At the PBE level, YCo2B6 (Cmmm) shows a mean atomic volume of 9.2 Å3/atom.